When F-43m AlAs containing 6.8×10²⁰ cm⁻³ of Cd_Al defects (3.12% of Al sites) (neutral dopants in a periodic supercell, undoped r2SCAN lattice parameters, without SOC) is calculated with HSE06 on r²SCAN geometries (remark: not checked against measurements), the Fermi level position below the valence band maximum of the undoped host at the same hole concentration with a jellium background is 0.153 eV. When a defect pair of Al on the Zn site and N on the Se site in zinc-blende ZnSe (space group F-43m) (charge 0, C3v symmetry, local vibrational mode: the highest of 4, shared by the defect's Al and N) is calculated with DFT-r2SCAN, the wave number within the harmonic approximation is 683 1/cm, the harmonic vibrational frequency (64-site supercell, single k-point) is 685 1/cm and the harmonic frequency ω with nitrogen-15 substituted for the defect's nitrogen-14 atom is 666 1/cm. When Al on Hf's site next to Al on Hf's site in HfZrO4 (space group Pc) (polar orthorhombic phase, Hf and Zr in alternate (001) planes, charge -1, spin 1/2, about C1 symmetry, nucleus: Zr with 7 O at 2.03 to 2.33 Å, 2.22 Å from the atom with the most spin) is calculated with DD-PBE0 on HSE06 geometries (remark: this charge is never the stable one; the isotropic part is numerically unsure by about 3 MHz; the isotropic part lacks core polarization), the a_iso(⁹¹Zr) is 5.22 MHz. When the band of the symmetric Ta-C stretch of CH bonded to two C and two Ta (the lower in wavenumber of 2 such; 2 modes per cell) at the reacting site after the step RuCp2 → Ru(C5H5)* + C5H5* on pristine Ta(110) (1.2 nm² surface cell) is calculated with rev-vdW-DF2 (remark: the product may have lower forms), the average interatomic distance in the bonds that stretch is 2.429 Å. When Pb on the Al site in indium aluminum arsenide InAl3As4 (space group P-43m) (alloy with ordered site occupancies) is calculated with DFT-HSE06 (remark: this method missed its lab check on levels), the photoluminescence linewidth at 300 K for recombination of a valence-band hole with the defect in charge state 0 is 0.26 eV. We ran LAK on r²SCAN geometries on an O atom (bonded to 2 Ga and 1 Zn; 2.84 Å from the defect) at interstitial H (charge -1; as H on metal; nearest metals Zn at 1.6 Å, In at 2.2 Å, Zn at 2.6 Å, Ga at 2.7 Å and Ga at 3.1 Å) in amorphous In-Ga-Zn oxide (In:Ga:Zn = 1:3:6) (remark: such values missed their lab check; a learned potential made the glass; usually not the lowest form at this charge; includes a lasting rearrangement of the glass) and found that its oxygen-17 quadrupolar coupling C_Q is 5.35 MHz. When Ti on Si's site next to interstitial H in β-Si3N4 (space group P63/m) (net spin 1 μB at charge -2 and 0 μB at charge -3, in a metastable form at charge -2) is calculated with HISS (remark: the pair isn't bound at some charges), the mass-weighted displacement ΔQ between charge states -2 and -3 is 2.12 amu^½ Å and the ΔR_max between charge states -2 and -3 is 0.18 Å. We ran DFT-r2SCAN on a Zn atom (bonded to 6 O; 3.80 Å from the defect) at an O vacancy holding one H (charge +1; as H on metal; the missing O was bonded to 1 In and 3 Zn; nearest metals Zn at 2.0 Å, In at 2.2 Å, Zn at 2.3 Å, In at 3.0 Å and Zn at 3.1 Å) in amorphous In-Zn oxide (In:Zn = 1:1) (remark: such values missed their lab check; a learned potential made the glass; includes a lasting rearrangement of the glass) and found that its QCC C_Q for Zn-67 is 8.9 MHz and its electric-field-gradient (EFG) asymmetry η is 0.58. When the homogeneous gas reaction in which CoH(PF3)3 oxidatively adds CH3CH2I to afford CoH(C2H5)I(PF3)3 is calculated with ωB97X-D3(BJ) (remark: a species has a lower, rearranged form; the path may end in a higher isomer of the product; a species is a high-lying singlet, not what would really form), the 298 K reaction entropy at 1 bar is -212.8 J/(mol K) and the ΔZPE of reaction is 9.3 kJ mol⁻¹. We ran harmonic transition-state theory on rev-vdW-DF2 on the reaction Sc(N(CH3)2)3* → Sc(CH3NCH2)(N(CH3)2)2* + H* on Al/Sc-terminated Al3Sc(111) precovered with 10.3 Sc per nm² (supercell area of 2.03 nm²) (remark: this method missed its lab check on clean surfaces' barriers; the program warned about an electronic state; may be too fast, as any rise to the separated fragments isn't counted) and found that its lg(k_fwd/s⁻¹) at 200 °C is 9.8, its lg(k_fwd/s⁻¹) at 300 °C is 10.3, its lg(k_fwd/s⁻¹) at 400 °C is 10.6 and its log10 of the probability of reaction per surface impingement from the gas at 300 °C is 0.0. When a Ga atom (bonded to 4 O; 3.28 Å from the defect) at interstitial H (charge -1; as H on metal; nearest metals Zn at 1.7 Å, Ga at 1.7 Å, Zn at 2.8 Å, Ga at 3.1 Å and Ga at 3.1 Å) in amorphous Ga-Zn-O with Ga:Zn = 5:1 is calculated with LAK on r²SCAN geometries (remark: such values missed their lab check; a learned potential made the glass; usually not the lowest form at this charge), the ⁷¹Ga quadrupolar coupling constant C_Q is 7.2 MHz. We ran r²SCAN ΔSCF on r²SCAN+rVV10 geometries on a C atom (bonded to H and 2 C; one of 5 alike) of intact adsorbed benzaldehyde on amorphous HfO2 with 6.7 OH groups/nm² (adsorbate coverage of 0.84 per nm²) (remark: not checked against measurements; one small patch, and a learned potential made the glass; less sure, as electrons probably drifted into a level that the hole pulls down) and found that its core-level C 1s binding-energy shift (relative to C bonded to H and 2 C in gaseous benzaldehyde, a mean over 5 such atoms) is -0.73 eV and its final-state (screening) part of the C 1s shift (relative to C bonded to H and 2 C in gaseous benzaldehyde, a mean over 5 such atoms) is -1.16 eV. We ran DFT-HSE06 on a defect pair of Zn on the Al site and an interstitial Cu atom in α-alumina (space group R-3c) (charge +1, spin 1/2, about C1 symmetry, nucleus: O with 3 Al at 1.85 to 2.03 Å, 1 Cu at 1.96 Å and 1 Zn at 2.13 Å, 1.96 Å from the atom with the most spin) (remark: the sign means little, as η is near 1) and found that its oxygen-17 quadrupole coupling constant (QCC) is -1.75 MHz and its EFG asymmetry (Vxx − Vyy)/Vzz is 0.97. We ran r²SCAN+rVV10//rev-vdW-DF2 on the fragmentation of surface-bound Al(CH3)3 into surface-bound Al(CH3)2 and CH3 on aluminum-terminated Al3Ti(110) with 17.1 predeposited aluminum atoms per square nanometer (supercell area of 1.4 nm²) (remark: this method puts whole depositions too far uphill) and found that its reaction energy for separately adsorbed reactants and products is -0.21 eV. We ran r²SCAN+rVV10 on MeOH adsorbed on bare Ru(10-10) (coverage 1.09 per nm², intact) and found that its minimum O-Ru distance between adsorbate O and surface Ru is 2.21 Å, its largest C-O bond length change, adsorbed minus free molecule is 0.021 Å, its largest O-H bond length change, adsorbed minus free molecule is 0.011 Å and its largest C-H bond length change, adsorbed minus free molecule is 0.006 Å. When an O atom (bonded to 2 Ga and 2 Zn; to 1 Ga and 2 Zn without the defect; 3.72 Å from the defect) at interstitial H (charge +1; as a hydroxyl; nearest metals Ga at 2.3 Å, Zn at 2.4 Å, Ga at 2.5 Å, Ga at 2.5 Å and Zn at 2.6 Å) in amorphous Ga-Zn-O with Ga:Zn = 2:1 is calculated with DFT-r2SCAN (remark: not checked against measurements; a learned potential made the glass; without the cell's charged background, about 0.2 eV higher per unit of positive charge; with the core hole its sign may differ), the initial-state O 1s core-level binding energy shift relative to the O average in the defect-free film is -0.64 eV and the initial-state ΔBE(O 1s) vs. the same atom without the defect is 0.20 eV. When the recoil ejection of SiH3 from the surface of initially bare Si(111), with adatoms and rest atoms (2×2), then modified (added H: 15.6 per nm²) (surface-normal impulse toward the vacuum on all of SiH3, linked to the slab by 1 Si–Si bond, its Si located 0.73 Å below the uppermost atom, 1.54 nm² cell at 0 K) is calculated with DFT-r2SCAN (remark: this method missed its lab check on differences between elements' cohesive energies), the unrelaxed removal energy of neutral SiH3 (all atoms fixed) is 2.99 eV. We ran DFT-r2SCAN on Ga_Hf near the a-HfO2/a-In3GaZn2O8 interface (1.4 Å into the amorphous HfO2 from interface 1, at a site bonded to 6 O, Fermi level at the VBM of amorphous In3GaZn2O8, against α-Ga and hcp Hf) (remark: one site in one model; not checked against measurements) and found that its E_form(q = -1) is 6.90 eV. When HCOO on EtCp-precovered Ir(211) (1.6 EtCp/nm²) (supercell area of 1.82 nm²) is calculated with rev-vdW-DF2, the q_ads (Bader) is -0.57 e, the work function change upon adsorption, ΔΦ is -0.12 eV and the highest harmonic wavenumber of the adsorbate is 2958 1/cm. We ran r²SCAN+rVV10 on an interstitial H atom in Ge4SSe3 (space group P-1) (alloy with ordered site occupancies) and found that its dNN(H–Ge) at q = +1 is 1.55 Å and its dNN(H–Ge) at q = -1 is 1.72 Å. When Mg-doped wurtzite AlN with 18.8% cation substitution and compensating N vacancies on 6.25% of N sites (zero stress, one Al39Mg9N45 special quasirandom structure (SQS)) is calculated with HSE06 on r²SCAN+rVV10 geometries (remark: this method missed its lab check), the calculated bandgap energy (counting any defect levels) is 1.99 eV. When the band of the Si-O stretch of OH bonded to Si (the higher in wavenumber of 2 such; one mode per cell) at the reacting site before the step Al-O-H* + Hf(NMe2)4 → Al-O-Hf(NMe2)3* + HNMe2 (earlier: AlMe3 monomer binds at O-H and loses Me as CH4, then H2O replaces the grafted group's Me with OH, releasing CH4 (twice)) on α-cristobalite SiO2(101) slab bearing 4.9 single silanols (≡Si-OH) per square nanometer of surface (1.6 nm² surface cell) is calculated with DFT-PBEsol (remark: not checked against measurements; rough, from few k-points), the IR band intensity per simulation cell (sum over both field directions parallel to the surface) is 190 km/mol. When a defect pair of Fe on the Ga site and Li on the Ga site in beta-gallium oxide (most favourable atomic arrangement for each defect charge) is calculated with DFT-HSE06 (remark: the supercell may bias an open shell's anisotropy; its two charges lie on unlike sites or axes; not checked against measurements), the ε(0/-1) − E_VBM at ΔV/V = -1.5% (hydrostatic) is 1.318 eV, the ε(0/-1) − E_VBM at ΔV/V = +1.5% (hydrostatic) is 1.305 eV, the ε(0/-1) − E_VBM at -2% biaxial (001) strain is 1.314 eV, the ε(0/-1) − E_VBM at +2% biaxial (001) strain is 1.213 eV, the (0/-1) charge transition level above the VBM at -1% strain under uniaxial stress along [100] is 1.344 eV and the (0/-1) charge transition level above the VBM at +1% strain under uniaxial stress along [100] is 1.269 eV. We ran LAK on r²SCAN geometries on F-43m GaSb containing 5.5×10²⁰ cm⁻³ of In_Ga defects (3.12% of Ga sites) (ordered neutral dopants, r2SCAN+rVV10 lattice parameters of the pristine host, spin-orbit coupling neglected) (remark: not checked against measurements) and found that its relative conduction band velocity at EF assuming one electron per dopant (doped over undoped, with the dopant-array band-folding correction) is 1, its unfolded conduction-band spectral weight at the Fermi level expected for one electron per dopant is 98 %, its indium admixture in the conduction band at the level reached if each dopant gave one electron is 0.8 % and its percentage contribution of the replaced atom to the undoped conduction band, at the level it would fill to if each dopant gave one electron is 1.5 %.